Calculated properties

trimolybdenum silicide (Pm-3n, cubic), interstitial oxygen | r2SCAN (remark: not checked against measurements) | ΔE_f relative to the most stable O site (Mo-rich limit set by E_f = 0 for a native defect): 0.35 eV | ΔE_f relative to the most stable O site (Si-rich limit set by E_f = 0 for a native defect): 0.50 eV | formation energy above that of the most favorable O site, for chemical potentials at the middle of their allowed range: 0.01 eV
the gas-phase dissociation Ti(NH2)3 → Ti(NH2)2 + NH2 | CCSD(T)//ωB97X-D3(BJ) (remark: not checked against measurements) | 0 K bond dissociation energy: 4.25 eV